Computed values

According to r2SCAN on r2SCAN+rVV10 geometries, a freestanding Hf0.5Zr0.5O2 membrane with (-111) faces and 6 cation layers, derived from the monoclinic P21/c polymorph (Hf and Zr in alternate planes, bare, 2 Sm on Hf sites and 1 O vacancy per 44 Å² cell, dopants in the outermost cation layer) (remark: not checked against measurements) has a solution energy (taking up bixbyite Sm2O3 and giving off monoclinic HfO2) of -0.425 eV per Sm and a change on doping in the vacuum-level step (face near the dopants minus far face) of -1.25 eV.

At the PBEsol on r2SCAN+rVV10 geometries level, a free-standing ZrO2 slab (parent phase: tetragonal P42/nmc, orientation: (101), cation layers: 6) (indices referred to a 3.6 × 3.6 × 5.2 Å cell, clean surfaces, 2 Sm substituting for Zr and 1 O vacancy per 45 Å² surface cell, dopants in the second cation layer from the surface) (remark: not checked against measurements) shows a solution energy (taking up bixbyite Sm2O3 and giving off monoclinic ZrO2) of -0.609 eV per Sm and a change on doping in the vacuum-level step (face near the dopants minus far face) of -1.06 eV.

At the r2SCAN+rVV10 level, a freestanding anatase (I41/amd) TiO2 (101) slab with 6 cation layers (2 × 1 lateral supercell, no passivation, Sm_Ti ×2 and V_O ×1 per 39 Å² cell, dopants in the mid-slab layers) (remark: not checked against measurements) shows a solution energy (taking up bixbyite Sm2O3 and giving off rutile TiO2) of 0.880 eV per Sm and a magnitude of the change on doping in the vacuum-level step of 0.33 eV.